Computed values

formula & space group & system & functional & remark & result \\
\hline
Si & - & $\mathrm{F_{i}}$–$\mathrm{Au_{Si}}$ complex, +1 charge state, slightly distorted from C3v to Cs & HSE06 at r2SCAN's lattice & further local modes may be missing & defect bond length d_F-Si from a single-k-point calculation in the 64-site supercell 1.617 Å \\
alpha-quartz SiO2 & P3221 & F on O's site next to Hf on Si's site, charge +1, C1 symmetry & RPBE at r2SCAN's lattice & further local modes may be missing & fluorine–silicon bond distance in the defect center 1.596 Å \\